Computed values

bare monoclinic HfO2(-111), surface Hf atom (bonded to 5 O, and to F of the adsorbate; 1.2 Å below the adsorbate-free surface's top heavy atom) beside reacted ClF3 (split into ClF (on O) and 2 × F (on Hf)), coverage 0.76 per nm²; PBEsol ΔSCF on r2SCAN+rVV10 geometries (remark: its lab check passed, but had no case like this; its calibration, in a metal, may not carry over; other products may be lower; less sure for a transition metal in a compound); Hf 4f7/2 XPS binding energy referred to the vacuum level of the surface before adsorption and calibrated to a single measured peak: 21.59 eV
bare amorphous InGaZnO4, Hf atom (bonded to 4 Cl, and to 2 O of the surface) of intact adsorbed HfCl4, coverage 0.86 per nm²; PBEsol ΔSCF on r2SCAN+rVV10 geometries (remark: its lab check passed, but had no case like this; one small patch, and a learned potential made the glass; its calibration, in a metal, may not carry over; less sure for a transition metal in a compound); Hf 4f7/2 XPS binding energy referred to the vacuum level of the surface before adsorption and calibrated to a single measured peak: 22.66 eV
bare CoSi2(111), ending in a Si-Co-Si trilayer, Hf atom (bonded to 4 Cl, and to Co and 2 Si of the surface) of intact adsorbed HfCl4, coverage 0.91 per nm²; r2SCAN ΔSCF on r2SCAN+rVV10 geometries (remark: its lab check passed, but had no case like this; its calibration, in a metal, may not carry over; at best metastable, as a reacted form is lower; less sure for a transition metal in a compound); binding energy E_b of the hafnium 4f7/2 level with respect to the Fermi energy after calibration to one experimental line: 16.04 eV
bare amorphous Al2O3, Hf atom (in Cl3Hf; bonded to 3 Cl, and to 2 O of the surface) of reacted HfCl4 (split into Cl3Hf (on Al and O) and Cl (on Al)), coverage 0.90 per nm²; PBEsol ΔSCF on r2SCAN+rVV10 geometries (remark: its lab check passed, but had no case like this; one small patch, and a learned potential made the glass; its calibration, in a metal, may not carry over; other products may be lower; less sure for a transition metal in a compound); Hf 4f7/2 XPS binding energy referred to the vacuum level of the surface before adsorption and calibrated to a single measured peak: 23.09 eV
pristine C54 TiSi2(001), Hf atom (bonded to 4 I, and to 2 Si and 2 Ti of the surface) of intact adsorbed HfI4, θ = 0.64 nm⁻²; RPBE ΔSCF on r2SCAN+rVV10 geometries (remark: its lab check passed, but had no case like this; the thin slab distorts; the surface is metastable, as it has a lower form; its calibration, in a metal, may not carry over; less sure for a transition metal in a compound); binding energy E_b of the hafnium 4f7/2 level with respect to the Fermi energy after calibration to one experimental line: 15.07 eV
hydroxylated MgO(111), with 13.1 bridging OH per nm², Hf atom (bonded to 4 Cl, and to 3 O of the surface) of intact adsorbed HfCl4, coverage 1.09 per nm²; r2SCAN ΔSCF on r2SCAN+rVV10 geometries (remark: its lab check passed, but had no case like this; its calibration, in a metal, may not carry over; less sure for a transition metal in a compound); Hf 4f7/2 XPS binding energy referred to the vacuum level of the surface before adsorption and calibrated to a single measured peak: 19.86 eV
(0001) face of beta-Si3N4 bearing 6.0 NH2 and 6.0 NH species per square nanometre, Hf atom (in C2H11AlHfN3; bonded to 3 N, and to 4 N of the surface) of the adsorbed product of the step Hf-N-H* + AlMe3 → Hf-N-AlMe2* + CH4 (earlier: HfCl4 binds at N-H and loses Cl as HCl, then NH3 replaces the grafted group's Cl with NH2, releasing HCl (three times)), θ = 0.67 nm⁻²; r2SCAN ΔSCF on r2SCAN+rVV10 geometries (remark: its lab check passed, but had no case like this; its calibration, in a metal, may not carry over; the product may have lower forms; less sure for a transition metal in a compound); Hf 4f7/2 XPS binding energy referred to the vacuum level of the surface before adsorption and calibrated to a single measured peak: 19.12 eV
α-cristobalite SiO2(101) slab with single (Q3) silanols at a coverage of 4.9 nm⁻², Hf atom (in C13H17Hf; bonded to 11 C, and to O of the surface) of the adsorbed product of the step O-H* + Hf(MeCp)2Me(OMe) → O-Hf(MeCp)2Me* + MeOH, θ = 0.61 nm⁻²; PBEsol ΔSCF on r2SCAN+rVV10 geometries (remark: its lab check passed, but had no case like this; its calibration, in a metal, may not carry over; the product may have lower forms; less sure for a transition metal in a compound); Hf 4f7/2 XPS binding energy referred to the vacuum level of the surface before adsorption and calibrated to a single measured peak: 21.08 eV
bare Rh(111), Hf atom (in Cl3Hf; bonded to 3 Cl, and to 3 Rh of the surface) of the adsorbed product of the step HfCl4 → HfCl3* + Cl*, coverage 1.01 per nm²; r2SCAN ΔSCF on r2SCAN+rVV10 geometries (remark: its lab check passed, but had no case like this; its calibration, in a metal, may not carry over; the product may have lower forms; less sure for a transition metal in a compound); binding energy E_b of the hafnium 4f7/2 level with respect to the Fermi energy after calibration to one experimental line: 15.58 eV
AlN(10-10), with one NH2 on each top Al and one H on each top N, Hf atom (bonded to 4 Cl, and to 2 N of the surface) of intact adsorbed HfCl4, coverage 1.08 per nm²; PBEsol ΔSCF on r2SCAN+rVV10 geometries (remark: its lab check passed, but had no case like this; its calibration, in a metal, may not carry over; less sure for a transition metal in a compound); Hf 4f7/2 XPS binding energy referred to the vacuum level of the surface before adsorption and calibrated to a single measured peak: 20.59 eV
GaAs(110) slab with each top Ga terminated by a single OH and each top As by a single H, Hf atom (in Cl3Hf; bonded to 3 Cl, and to 2 O of the surface) of the adsorbed product of the step O-H* + HfCl4 → O-HfCl3* + HCl, θ = 0.74 nm⁻²; PBEsol ΔSCF on r2SCAN+rVV10 geometries (remark: its lab check passed, but had no case like this; the surface is metastable, as it has a lower form; its calibration, in a metal, may not carry over; the product may have lower forms; less sure for a transition metal in a compound); Hf 4f7/2 XPS binding energy referred to the vacuum level of the surface before adsorption and calibrated to a single measured peak: 20.96 eV